First-principles data

1. a Ge dangling bond (backed by two Ge and one O) near the interface of HfO2 on Ge(001), 0.4 Å into the Ge from interface 2, the lower (001) face of Ge against HfO2, total charge -1, reaction: Ge-H + H in a bond of the channel → bare Ge + H2: HISS (remark: one path at one site in one model; the bonds that change differ from those named; may include a change elsewhere in the stack; the reactants have a lower arrangement; not checked against measurements) energy of the initial state relative to the neutral dangling bond alone, H2 in the gas and an electron at the conduction edge of Ge 0.30 eV